Computed values

Formula; System; Theory; Remark; Result
α-cristobalite SiO2(101) surface with 4.9 single silanol groups/nm²; "reaction O-WF5* + H2S → O-WF4(SH)* + HF (co-reactant's ligand exchange; following O-H* + WF6 → O-WF5* + HF; the grafted W is bonded to one O of the surface), 1.63 nm² cell"; r2SCAN+rVV10; -; "ZPE correction to the activation energy relative to the adsorbed state 0.01 eV; ΔZPE (separated reactants → transition state) 0.07 eV; ZPE correction to E_ads (before reaction) 0.06 eV; zero-point energy correction to the reaction energy (separated reactants to separated products) 0.03 eV"
clean GaAs(110) surface under −1.5% in-plane strain; "reaction PH3(g) → PH2* + H* (dissociative adsorption; PH2 goes to the Ga atom and H to the As atom) at two bonded surface atoms (bare Ga and bare As), 1.31 nm² cell"; r2SCAN+rVV10; -; "ZPE correction to the activation barrier, relative to the adsorbed state -0.12 eV; ZPE(TS) − ZPE(separated reactants) -0.04 eV; ΔZPE_ads before reaction 0.08 eV; ZPE(product) − ZPE(separated reactants) 0.03 eV"
(0001) surface of β-Si3N4 covered with NH2 (6.0 nm⁻²) and NH (6.0 nm⁻²); reaction N-H* + BF3 → N-BF2* + HF (first ligand exchange), 1.50 nm² cell; r2SCAN+rVV10; -; "ZPE correction to the activation energy relative to the adsorbed state -0.13 eV; ΔZPE (separated reactants → transition state) -0.04 eV; ZPE correction to E_ads (before reaction) 0.09 eV; zero-point energy correction to the reaction energy (separated reactants to separated products) -0.06 eV"
fluorinated α-Al2O3 (0001) surface with an F coverage of 10.2 nm⁻²; ligand transfer F* + Sn(acac)2 → acac* + SnF(acac), which hands acac to a top Al atom (originally bonded to 2 O and 2 F), 1.37 nm² cell; r2SCAN+rVV10; "the saddle covers only part of the step; the saddle may be that of another motion; the starting site has a lower form"; "ZPE correction to the activation energy from the adsorbed state -0.01 eV; ΔZPE of the transition state relative to the separated reactants -0.01 eV"
H-terminated Ge(110) (one H per surface Ge atom); etch step (*Ge)(*GeH)2Ge(OH) + H2O(g) + NH3(g) → (*GeH)2Ge(OH)2 + *GeH + NH3(g) (H2O breaking the Ge-Ge back bond, with NH3 as the proton's relay), 1.36 nm² cell; r2SCAN+rVV10; the saddle covers only a later part of the step; "zero-point energy correction to the barrier relative to the adsorbed reactant -0.14 eV; ΔZPE (separated reactants → TS) 0.04 eV"
GaN(0001) with every top Ga atom capped, three in four by OH and one in four by H2O; reaction O-H* + InMe3 → O-InMe2* + CH4 (first ligand exchange), 1.05 nm² cell; r2SCAN+rVV10; "other bonds change too; the polar slab has an unscreened field"; "ZPE correction to the activation barrier, relative to the adsorbed state -0.10 eV; ZPE(TS) − ZPE(separated reactants) -0.05 eV; ΔZPE_ads before reaction 0.04 eV; zero-point energy correction to the reaction energy from the separated reactants to the separated products 0.03 eV"
clean Si(001)-(2×1) with rebonded SB steps; reaction Ge2H6(g) → Ge2H5* + H* (dissociative adsorption) at the two atoms of the upper terrace's last dimer (bare Si and bare Si), 4.73 nm² cell; r2SCAN+rVV10; the steps were kept buckled, though a level form with spins is lower in some methods; "ZPE correction to the activation barrier, relative to the adsorbed state -0.01 eV; ZPE(TS) − ZPE(separated reactants) -0.01 eV; ΔZPE_ads before reaction 0.00 eV; ZPE(product) − ZPE(separated reactants) 0.04 eV"
otherwise uncovered germanium (001) surface with 2×1 periodicity; reaction Br* + H* → HBr(g) (recombinative desorption) at the two atoms of one dimer (Ge-Br and Sn-H), 2.56 nm² cell; r2SCAN+rVV10; -; "ZPE correction to the barrier -0.06 eV; zero-point correction to ΔE_rxn, to the separated products -0.04 eV"